Computed values

* 4H-silicon carbide (P63mc), C interstitial, 4H polytype, charge 0, spin 1, about Cs symmetry: DD-PBE0 on HSE06 geometries (remark: such values missed their lab check; not corrected for spin contamination; values under 150 MHz may be the supercell's) electron spin dipole-dipole part of the fine-structure parameter D 2276 MHz, magnitude of the zero-field splitting parameter E (spin-spin contribution only) 70 MHz